{"compound": "non-crystalline HfO2 with 6.7 surface OH groups per square nanometer", "system": "tris(acetylacetonato)ruthenium adsorbed, cell footprint 2.39 nm²", "method": "transition-state theory on optB88-vdW//r²SCAN+rVV10", "remark": "not checked against measurements; one patch of a glass that a learned potential made", "Arrhenius activation energy Ea,des for desorption of the intact molecule, T = 250 °C [eV]": 1.58, "log10(k_des/s⁻¹) for molecular desorption at 150 °C": 2.1, "log10(k_des/s⁻¹) for molecular desorption at 250 °C": 5.7, "log10(k_des/s⁻¹) for molecular desorption at 350 °C": 8.1, "log10(k_des/s⁻¹) for molecular desorption at 450 °C": 9.9}